compound; system; functional; remark; result
hydroxyl-covered (0001) face of alpha-Al2O3 bearing 15.3 bridged OH groups per square nanometre; "N atom (in C12H30HfN3; bonded to 2 C and Hf; one of 3 alike) of the adsorbed product of the step O-H* + Hf(NEt2)4 → O-Hf(NEt2)3* + HNEt2, θ = 0.73 nm⁻²"; r2SCAN ΔSCF on r2SCAN+rVV10 geometries; "not checked against measurements; the product may have lower forms"; initial-state part of the N 1s shift (relative to N bonded to 2 C and Hf in gaseous Hf(NEt2)4) -0.80 eV
H-terminated Si(110) (one H per top-layer Si atom); "N atom (in F2HN, which has no bond to the surface; bonded to H and 2 F; donating an H bond to F) of reacted NF3 (split into F2HN (with H from the slab, with no bond to the surface) and F (on Si)), θ = 0.80 nm⁻²"; r2SCAN ΔSCF on r2SCAN+rVV10 geometries; "not checked against measurements; other products may be lower"; initial-state component of the N 1s binding energy shift with respect to N coordinated by 3 F atoms in gaseous NF3 -3.47 eV
(111)-oriented TiN with O on every N site of the next growth layer and H attached to one of every three such O atoms; "N atom (in C8H27HfN4; bonded to H, 2 C and Hf; donating an H bond to O; one of 3 alike) of reacted Hf(NMe2)4 (turned into C8H27HfN4 (with H3 from the slab, on O)), θ = 0.62 nm⁻²"; r2SCAN ΔSCF on r2SCAN+rVV10 geometries; "its lab check passed, but had no case like this; an idealized termination; other products may be lower"; initial-state component of the N 1s binding energy shift with respect to the substrate line 1.89 eV
clean, distorted cubic TaN(100) surface; "N atom (bonded to 2 C and Ta; one of 3 alike) of intact adsorbed Ta(NMe2)5, θ = 0.65 nm⁻²"; r2SCAN ΔSCF on r2SCAN+rVV10 geometries; "its lab check passed, but had no case like this; the thin slab distorts; the surface is metastable, as it has a lower form; partly dissociated, with a bond stretched by over 18%; the slab is probably too thin, so it may be 0.4 eV off"; initial-state component of the N 1s binding energy shift with respect to the substrate line -1.04 eV